Calculations on S2Br2 [Aea2] with an optimally tuned hybrid (PBE-based) yield a tuned short-range exact-exchange admixture of 36.9 % and a position variance ⟨r²⟩ − ⟨r⟩² of the tuning Wannier function of 4.60 Å².